Simulation summary

When Al₃MgRu₂ [P4/mmm] is calculated with LDA, the heat of formation is -0.50 eV/atom.
We ran MS2 on BaIr2Sb2 [I4/mmm] and found that its calculated band-gap energy is 0.00 eV.